Calculated properties

| Compound | Symmetry | Theory | Shortest Cu–Sn distance [Å] | Shortest Hf–Cu distance [Å] | Shortest Sc–Cu distance [Å] |
|---|---|---|---|---|---|
| ScHfCu2Sn2 | P3m1, #156 | DFT (r2SCAN) | 2.60 | 2.77 | 2.80 |